{"compound": "intermetallic AgCuAl3", "space_group": "P3m1, No. 156", "method": "DFT (PBE)", "theoretical energy band gap [eV]": 0.00}
{"compound": "MgAgBi", "space_group": "F-43m", "method": "r2SCAN meta-GGA", "theoretical energy band gap [eV]": 0.00}